Compound & Theory & Shear modulus [GPa] & Young's modulus [GPa] \\
\hline
wurtzite-stannite copper zinc germanium sulfide & r2SCAN+rVV10 & 37 & 97 \\